According to SevenNet-0 (machine-learned potential), Zn substituting for Cd in Cu2CdSnTe4 [I-42m] (1 in 4) has a substitutional energy of 0.0 eV. At the DFT-HSE06 level, Ga substituting for Si (site 3 of 3) in Sc2CoPt3Si4 [P-4m2] (1 in 16) (remark: doubtful: it includes the strain energy of another functional's geometry) shows a substitutional energy of 0.9 eV.